According to LAK, orthorhombic MgCu2O3 [No. 59] (+6.75% [001]/[010] shear strain) has a density of electronic states g(E) within roughly 0.4 eV on either side of the Fermi level of 0.351 states/eV per atom. At the PBEsol level, monoclinic Mn2PtNi6 [No. 12] shows a cell volume per atom of 11.3 Å³/atom. According to MACE-MPA-0 (machine-learned potential), Rb2ScRuO6 [Fm-3m] (remark: without LO-TO splitting) has a top zone-centre optical mode of 705 1/cm. According to MS-B86bl, orthorhombic MgCaSTe [No. 38] has a calculated bandgap of 1.75 eV. At the PET-OMat-S (machine-learned potential) level, rhombohedral Mg3Hg2STe4 [No. 160] (uniaxial strain ε = +1% along [1-100]) shows a strain energy of 0.425 meV/atom and a σ (uniaxial, tension positive) of 0.390 GPa. At the rVV10 level, C6H10Cl4N4Pt [P-1] (at 2 GPa) shows an effective mass of electrons of 2.49 m_0. At the PBEsol level, cubic Sr2SnPtO6 [No. 225] shows a G_H of 84.09 GPa, a Young's modulus (Voigt–Reuss–Hill average) of 215.3 GPa, a second-order elastic constant C11 of 335.2 GPa, a second-order elastic constant C12 of 77.29 GPa, a second-order elastic constant C44 of 62.74 GPa and a Poisson's ratio (Hill) of 0.280. According to PET-OMat-S (machine-learned potential), V3Ta5 [P4/mmm] has a second-order elastic constant C44 of 20.83 GPa, a Poisson's ratio (Hill) of 0.427, an aggregate compressional wave velocity V_P of 3.993 km/s, a polycrystalline transverse sound velocity of 1.428 km/s and a Debye temperature Θ_D from the average sound velocity of 189.7 K. At the PBEsol level, orthorhombic ScZr2In3 [No. 65] (biaxially strained by -3.6% in the (010) plane) shows a density of electronic states g(E) within roughly 0.2 eV on either side of the Fermi level of 0.779 states/eV per atom, a strain energy of 29.25 meV/atom and an average in-plane stress (σ_xx + σ_yy)/2 (tensile > 0) of -6.377 GPa. At the HSE06 level, InGa3SbAs3 [P1] shows a calculated minimum direct band gap of 0.638 eV. According to HSE06, tetragonal NiAgIr6 [No. 123] (in the PtAgIr6 lattice) has a polycrystalline transverse sound velocity of 2.415 km/s and a Debye temperature Θ_D from the average sound velocity of 330.3 K. At the TASK level, cubic Ba2HfNbO6 [No. 225] (biaxially strained by +1% in the (111) plane) shows a density of electronic states g(E) within roughly 0.2 eV on either side of the Fermi level of 0.254 states/eV per atom.